Na2CrTi2Te6 (P-1); HSE06; calculated electronic band gap 0.3 eV
UPu2F8 (C2/m); HSE06; calculated electronic band gap 0.0 eV